First-principles data

## InS, sheet, two layers, turned 180°, S over a hollow
PBEsol+D3(BJ) results
ionization potential: 5.98 eV

## GaAlPAs (space group Pmm2, No. 25), 1 + 1 superlattice
MACE-MPA-0 (machine-learned potential) results
volume: 22.1 Å³ per atom

## GaBIn₂P₄ (space group P-4m2, No. 115), 1 + 1 superlattice
PBE results
energy of formation: -0.06 eV per atom

## indium monoselenide, freestanding sheet, two layers, turned 180°, Se over In
PBE+D3(BJ) results
binding energy of the two layers: 0.288 J/m²

## GeBi₂Te₄, freestanding sheet
PBEsol results
remark: doubtful
ionization potential: 4.66 eV

## PtSSe, freestanding sheet, two layers, turned 180°, Se over Se
r2SCAN+rVV10 results
binding energy of the two layers: 0.326 J/m²

## Bi2Se2Te, sheet, two layers, parallel, Se over Te
HSE06@PBE results
electron affinity: 4.60 eV

## ordered AlSe₀.₅S₀.₅, freestanding sheet, two layers, parallel, Se over a hollow
HSEsol results
remark: doubtful
electron affinity: 4.01 eV

## NbTaTiHfN₄ (space group P2, No. 3), 2 + 2 superlattice
PBE results
calculated band gap: 0.00 eV

## ZrSeTe, freestanding sheet, two layers, turned 180°, Se over Zr
PBE+D3(BJ) results
calculated band gap: 0.00 eV

## Mo2TeSSe2 (space group R3m), 1 + 1 superlattice
PBE+D3(BJ) results
mean electron mass: 0.69 electron masses

## Ag₂PtNiMo₄ (space group Pmm2, No. 25), 1 + 1 superlattice
PBEsol results
calculated band gap: 0.00 eV

## Al₂In₂AsP₂Sb (space group Pm, No. 6)
GW (G0W0@PBEsol) results
calculated band gap: 0.96 eV

## Be2IBr3 (space group Cm)
HSE06@PBE results
calculated band gap: 5.94 eV

## ScVSiGe (space group P21), 2 + 2 superlattice
PBE results
volume: 16.1 Å³ per atom

## Ca₂Sr₂As₂O (space group Cmm2, No. 35), 2 + 2 superlattice
r²SCAN results
hole mass (harmonic mean over directions): 0.410 m_e

## InGaSeTe, sheet, two layers, turned 180°, Te over a hollow
optB88-vdW results
remark: doubtful
ionization potential: 5.82 eV

## CoFe₂Mn (space group Pmmm, No. 47)
SevenNet-0 (machine-learned potential) results
volume: 11.5 Å³ per atom

## ZrTiN2 (space group P4/mmm), 1 + 1 superlattice
vdW-DF-cx results
calculated band gap: 0.00 eV

## NiCoSi₂Ge₂ (space group R-3m, No. 166), 2 + 2 superlattice
PBEsol results
energy of formation: -0.37 eV per atom

## ordered Mo₀.₅W₀.₅Si₂ (space group P4/mmm, No. 123), 1 + 1 superlattice
PBEsol results
volume: 13.4 Å³ per atom

## Mo₂VTaTi₂ (space group Pmma, No. 51), 2 + 2 superlattice
PBEsol results
volume: 16.0 Å³ per atom

## B₂S₂Te, freestanding sheet
LDA results
density of states within about 0.2 eV of the Fermi level: 0.321 states/eV per atom

## NiV₆Si (space group Pm-3, No. 200), 1 + 1 superlattice
PBEsol results
density: 6.505 g/cm³
mean distance to the nearest neighbour: 2.378 Å
lattice constant a: 4.644 Å
mean distance from Ni to its 12 nearest neighbours: 2.592 Å
mean distance from Si to its 12 nearest neighbours: 2.600 Å